Calculated properties

* (101)-oriented α-cristobalite SiO$_{2}$ with 4.9 × 10¹⁴ surface Si-CH$_{3}$ groups/cm², C atom (in C4F6; bonded to F and 2 C, and to Si of the surface) of reacted hexafluorobutadiene (turned into C5H3F6 (with CH3 from the slab, on Si)), surface coverage 0.61 nm⁻²: r2SCAN ΔSCF on r2SCAN+rVV10 geometries (remark: its lab check passed, but had no case like this; other products may be lower) C 1s core-electron binding energy (CEBE) from the adsorbate-free substrate's vacuum level on a scale anchored to one measured line 292.35 eV